Calculated properties

When V3Cr2 (#139) is calculated with r²SCAN, the formation energy from the elements is 0.0 eV atom⁻¹.